formula, symmetry, case, theory, remark, result
surface reaction (CH3)2NNH2_ads → N(CH3)2_ads + NH2_ads over W(110), -, -, harmonic transition-state theory on RPBE//rev-vdW-DF2, -, "log10 of the rate constant of the forward reaction in s⁻¹ at 200 °C 10.9; log10 of the rate constant of the forward reaction in s⁻¹ at 300 °C 11.3; log10 of the rate constant of the forward reaction in s⁻¹ at 400 °C 11.7; log10 of the reverse rate constant in s⁻¹ at 300 °C, per site at unit coverages -9.9; log10 of the probability of reaction per surface impingement from the gas at 300 °C -1.0"
diamond-cubic germanium, -, "defect pair of interstitial O and a substitutional N impurity, ground-state configuration in each charge state", DFT-HSE06, -, donor level (1+/0) above Ev 0.17 eV; ∂(ε(+1/0) − E_VBM)/∂P 46 meV/GPa; d[EC − ε(+1/0)]/dP 5 meV/GPa
substoichiometric polar Pca2_1 ZrO2 with uncompensated oxygen vacancies occupying 1.56% of the O sublattice, -, "(001) film, ε_biaxial = -2%, Zr32O63 per cell, monodomain, long axis ∥ x_1, P (vs. fluorite) along +x_3", DFT-r2SCAN, not checked against measurements, elastic stiffness C44 89 GPa; elastic stiffness C55 97 GPa; elastic stiffness C66 142 GPa
an adlayer of CH on Ir(211), -, 1.09 nm² cell, optB88-vdW//rev-vdW-DF2, -, "integral formation energy per adsorbate at 12.8 nm⁻², CH4(g)/H2(g) references 1.09 eV; integral formation energy per adsorbate at 14.6 nm⁻², CH4(g)/H2(g) references 1.31 eV; integral formation energy per adsorbate at 16.4 nm⁻², CH4(g)/H2(g) references 1.46 eV"
amorphous In-Ga-Zn oxide (In:Ga:Zn = 3:1:2), -, "Zn atom (neighbours O at 1.95, 1.98, 1.99 and 2.48 Å; H at 1.77 Å; nearest metal Zn at 2.89 Å; 1.77 Å from the defect) at interstitial H (charge -1; as H on metal; nearest metals Zn at 1.8 Å, In at 1.9 Å, Zn at 2.5 Å, In at 2.7 Å and Ga at 3.3 Å)", DFT-r2SCAN, "not checked against measurements; a learned potential made the glass; usually not the lowest form at this charge; includes a lasting rearrangement of the glass; without the cell's charged background, about 0.2 eV higher per unit of positive charge; with the core hole its sign may differ", Zn 1s XPS binding energy shift (initial-state approximation) referenced to the mean of all Zn sites in the defect-free film 0.28 eV; initial-state ΔBE(Zn 1s) vs. the same atom without the defect 0.38 eV
OH-terminated m-ZrO2(-111) (4.5 bridging OH nm⁻²), -, "O atom (bonded to H and C, and to Zr of the surface; donating an H bond to O) of intact adsorbed MeOH, 0.75 nm⁻² coverage", PBEsol ΔSCF on r²SCAN+rVV10 geometries, "its lab check passed, but had no case like this; a bond of the surface opens", "EB(O 1s) (adsorbate-free surface E_vac = 0, calibrated to one experimental line) 537.39 eV; EB(O 1s) − EB(substrate O 1s) 2.56 eV"
"OH-terminated α-quartz SiO2(0001) (geminal silanols, 9.7 OH/nm²)", -, "etch step (*O)Si(OH)3 + HF(g) → *OH + SiF(OH)3(g) (HF breaking the last Si-O back bond; once the site has reacted with 1 H2O), 1.44 nm² supercell", r²SCAN+rVV10, not checked against measurements, initial-state adsorption energy Ead (negative for binding) -0.36 eV; energy of the separated products relative to the separated reactants 0.46 eV; reaction energy from separated reactants to adsorbed products -0.75 eV; desorption energy E_des of the volatile product 1.21 eV
CH3NCCH* + O* → CH2NCCH* + OH* on Ru(10-11), -, -, harmonic transition-state theory on r²SCAN+rVV10//rev-vdW-DF2, the same calculation in rev-vdW-DF2 missed its lab check on barriers, "lg(kf/s⁻¹) at 200 °C, site-normalised, unit coverages -4.6; lg(kf/s⁻¹) at 300 °C, site-normalised, unit coverages -1.6; lg(kf/s⁻¹) at 400 °C, site-normalised, unit coverages 0.5; log10 of the reverse rate constant in s⁻¹ at 300 °C, per site at unit coverages 3.3"
Pd4Zr3, "R-3, #148", cell and coordinates from the r²SCAN meta-GGA, PBEsol + Boltzmann transport with a constant relaxation time, the same calculation in r2SCAN missed its lab check on Hall coefficients for a constant mean free path; a component's sign depends on the scattering that is assumed, "295 K ordinary Hall coeff. (low field, B along a, − for electrons, + for holes) 3.47 ×10⁻¹⁰ m³/C; normal Hall coefficient at 295 K in a weak magnetic field parallel to c (negative for n-type conduction) -2.77 ×10⁻¹⁰ m³/C; 295 K ordinary Hall coeff. (low field, avg. over directions, − for electrons, + for holes) 1.39 ×10⁻¹⁰ m³/C"
H-terminated Si(100)-(2×1) (one H per dimer atom), -, "band of the Si-H stretch of SiH bonded to three Si (2 modes per cell) at the reacting site before the step Si-H* + HfBr4 → Si-HfBr3* + HBr, 1.2 nm² supercell", r²SCAN+rVV10, -, "average interatomic distance in the bonds that stretch 1.493 Å; interatomic force constant along the bond axis, from the Cartesian Hessian 16.1 eV/Å²"
"P21/c-phase Hf0.5Zr0.5O2 with 12.5% of cation sites Al, 6.25% of cation sites Ti and 3.12% of O sites vacant to compensate charge", -, "0 GPa, Hf13Zr13Al4Ti2O62 quasirandom supercell, single configuration", r²SCAN+rVV10, -, average Z*_Born(Al) 3.32 e; average Z*_Born(Hf) 5.14 e; average Z*_Born(Zr) 5.14 e; average Z*_Born(Ti) 5.05 e; average Z*_Born(O) -2.53 e
gas-phase oxidative addition Ir(acac)(CO)2 + N2H4 → Ir(acac)(NH2)2(CO)2, -, acac: acetylacetonate, r²SCAN-D4//ωB97X-D3(BJ), the same calculation in ωB97M-V missed its lab check on activation energies; spin-contaminated, "Δ‡H at 298 K (singlet PES, referenced to separated reactants) 161.8 kJ mol⁻¹"
monoclinic hafnia, "P2_1/c, #14", "Hf-site Rh, charge -1, atom: Hf with 7 O at 2.06 to 2.24 Å, 3.8 Å from the defect", DFT-r2SCAN, -, ground-state q_Bader(Hf) 2.64 e; change in Hf Bader charge relative to the perfect crystal -0.01 e
a-InGaZnO4 at a low density of 5.53 g/cm³, -, "In atom (bonded to 5 O at 2.09 to 2.43 Å), pristine, quenched model 1", HSE06 on r²SCAN geometries, "such values missed their lab check, which had only other elements; a learned potential made the glass", ¹¹⁵In C_Q -198 MHz
amorphous In-Ga oxide (In:Ga = 3:1), -, "13 O atoms (those within 4 Å of the defect) at interstitial H (charge -1; as H on metal; nearest metals In at 1.8 Å, In at 2.0 Å, Ga at 3.3 Å, Ga at 3.4 Å and Ga at 3.5 Å)", DFT-r2SCAN, "not checked against measurements; a learned potential made the glass; usually not the lowest form at this charge; includes a lasting rearrangement of the glass; without the cell's charged background, about 0.2 eV higher per unit of positive charge", site-averaged initial-state O 1s CLBE shift relative to the same sites without the defect -0.09 eV
single Na atom on freestanding 1T-PtS2 monolayer with two S vacancies at nearest sites on opposite faces, -, at the highest point of the minimum-energy path through the sheet, r²SCAN+rVV10, -, E_def of the sheet 2.81 eV